First-principles data

Q: What does phonons alone in r²SCAN, at 300 K give for Mg3Rh2Hg [P4/mmm]?
A: The mean free path of electrons at 300 K in r2SCAN is 22.1 nm.

Task: estimate the r²SCAN+rVV10, for the best-conducting or the mean polarisation result for Ca3Zn2Ga2 [Immm] (wavelength: 633, thickness: 10).
Answer: energy of the lowest plasmon for the best-conducting or the mean polarisation 12.22 eV

Task: estimate the r2SCAN result for BaIn2Ga2 [I4/mmm].
Answer: share of sunlight that a flat surface absorbs 38 %, plasmonic quality −ε1/ε2 at 300 nm 0.83, reflectance at 300 nm 63 %, transmittance of daylight through a film 10 nm thick 15 % and contrast of the reflectance between polarisations at 300 nm 2 points

Q: What does PBEsol, harmonic give for ThCr2Si2-type BaPd2As2 (element: Ba)?
A: The lowest optical phonon at Γ (negative if imaginary) by PBEsol is -34 cm⁻¹, the highest phonon at Γ without the LO shift by PBEsol is 182 cm⁻¹, the lowest phonon among the waves that double the cell (negative if imaginary) by PBEsol is -17 cm⁻¹, the most imaginary phonon (negative, or 0 if there is none) by PBEsol is -34 cm⁻¹ and the top of the phonon spectrum by PBEsol is 184 cm⁻¹.

Q: What does a learned potential, which relaxed it where DFT didn't give for LuAg2Ga2 [I4/mmm]?
A: The volume, as a learned potential alone relaxes it is 18.79 Å³ per atom, the formation energy, as a learned potential alone relaxes it is -0.301 eV per atom and the energy above rivals, as a learned potential alone relaxes it is 96 meV per atom.

Task: estimate the r2SCAN result for CdThN2 [R-3m].
Answer: density 7.89 g/cm³ and cohesive energy 5.08 eV/atom

Task: estimate the r²SCAN+rVV10 result for Bi2HgO4 [C2/m].
Answer: energy of formation -1.06 eV per atom

Task: estimate the HSE06 result for MoRe3Al2B4 [Amm2].
Answer: calculated band gap 0.00 eV